First-principles data

(112) CuPt2Ti surface (I4/mmm)
functional: r²SCAN
ΔE_OH* (r2SCAN): -1.14 eV
ΔE_OOH* (r2SCAN): 2.51 eV
adsorption energy of OH relative to that of OOH at the r²SCAN level: -3.643 eV

(20-1) ReK4O4 surface (C2/m)
functional: r²SCAN
ΔE_OH* (r2SCAN): -1.46 eV
ΔE_OOH* (r2SCAN): 1.57 eV
adsorption energy of OH relative to that of OOH at the r²SCAN level: -3.032 eV

(010) HgNi2Lu2 surface (Cmmm)
functional: r²SCAN
ΔE_OH* (r2SCAN): -1.97 eV
E_ads(Cl) from r2SCAN: -2.65 eV
atomic chlorine adsorption energy minus OH adsorption energy from the r²SCAN meta-GGA: -0.679 eV

RhTaSi (Pnma)
functional: r²SCAN
remark: −1.91 eV on another face
ΔE_OH* (r2SCAN): -1.567 eV

(121) orthorhombic VTmO3 surface
functional: r²SCAN
ΔE_OH* (r2SCAN): -1.86 eV
ΔE_OOH* (r2SCAN): 2.02 eV
adsorption energy of OH relative to that of OOH at the r²SCAN level: -3.885 eV

(201) ZnPd6Zr surface (P4/mmm), slab: large
functional: r²SCAN
ΔE_OH* (r2SCAN): -1.27 eV

(001) Al7Pt4Ca3 surface (I4/mmm), slab: large
functional: r²SCAN
ΔE_OH* (r2SCAN): -1.82 eV
ΔE_OOH* (r2SCAN): 1.70 eV
adsorption energy of OH relative to that of OOH at the r²SCAN level: -3.521 eV

(001) Pd9TiLa2 surface (P4/mmm)
functional: r²SCAN
ΔE_OH* (r2SCAN): -1.39 eV

Cu9Ni2Y3 (Immm)
functional: r²SCAN
remark: −1.38 eV and −1.92 eV on other faces
ΔE_OH* (r2SCAN): -2.19 eV

(110) VNb3Ta4 surface (P4/mmm), slab: large
functional: r²SCAN
ΔE_OH* (r2SCAN): -2.23 eV

Au3Pd2Ca (P6/mmm)
functional: r²SCAN
remark: −1.19 eV and −0.88 eV on other faces
ΔE_OH* (r2SCAN): -1.28 eV

(110) Pt3Hf2 surface (I4/mmm)
functional: r²SCAN
ΔE_OH* (r2SCAN): -2.35 eV

InTi3N2 (P63/mmc), (0001) surface, slab: large
functional: r²SCAN
ΔE_OH* (r2SCAN): -1.636 eV

(010) Cu3Ca2 surface (Cmcm)
functional: r²SCAN
ΔE_OH* (r2SCAN): -1.78 eV
E_ads(Cl) from r2SCAN: -2.72 eV
atomic chlorine adsorption energy minus OH adsorption energy from the r²SCAN meta-GGA: -0.941 eV

PdAu3 (I4/mmm), (112) surface
functional: r²SCAN
ΔE_OH* (r2SCAN): 1.03 eV
ΔE_OOH* (r2SCAN): 4.24 eV
adsorption energy of OH relative to that of OOH at the r²SCAN level: -3.208 eV

Cu3SbSe4 (I-42m), (102) surface, slab: large
functional: r²SCAN
ΔE_OH* (r2SCAN): 0.50 eV
ΔE_OOH* (r2SCAN): 4.10 eV
adsorption energy of OH relative to that of OOH at the r²SCAN level: -3.6 eV

(10-11) Chevrel phase Mo6HoSe8 surface, slab: large
functional: r²SCAN
ΔE_OH* (r2SCAN): -0.968 eV

CuMg2 (Fddd)
functional: r²SCAN
remark: −1.92 eV and −1.51 eV on other faces
ΔE_OH* (r2SCAN): -1.91 eV

(100) C16 copper dialuminide surface, slab: large
functional: r²SCAN
ΔE_OH* (r2SCAN): -1.55 eV
ΔE_OOH* (r2SCAN): 2.59 eV
adsorption energy of OH relative to that of OOH at the r²SCAN level: -4.142 eV

Zn5Ni2 (P4/mbm)
functional: r²SCAN
ΔE_OH* (r2SCAN): -0.80 eV
E_ads(Cl) from r2SCAN: -1.58 eV
atomic chlorine adsorption energy minus OH adsorption energy from the r²SCAN meta-GGA: -0.785 eV

YTa2N4 (Cmcm), (001) surface, slab: large
functional: r²SCAN
ΔE_OH* (r2SCAN): -2.75 eV

(11-20) GaCo4Fe2Si surface (R-3m)
functional: r²SCAN
ΔE_OH* (r2SCAN): -0.79 eV
E_ads(Cl) from r2SCAN: -1.81 eV
atomic chlorine adsorption energy minus OH adsorption energy from the r²SCAN meta-GGA: -1.021 eV

(01-18) TaHfC2 surface (R-3m), slab: large
functional: r²SCAN
ΔE_OH* (r2SCAN): -0.78 eV

(110) C15 Be2Cu surface, slab: large
functional: r²SCAN
ΔE_OH* (r2SCAN): -1.72 eV
ΔE_OOH* (r2SCAN): 2.03 eV
adsorption energy of OH relative to that of OOH at the r²SCAN level: -3.744 eV

(111) Be4NbTi surface (F-43m), slab: large
functional: r²SCAN
ΔE_OH* (r2SCAN): -1.81 eV

(001) Pt3Sc2Sr surface (P4/mmm)
functional: r²SCAN
ΔE_OH* (r2SCAN): -1.91 eV
ΔE_OOH* (r2SCAN): 1.28 eV
adsorption energy of OH relative to that of OOH at the r²SCAN level: -3.196 eV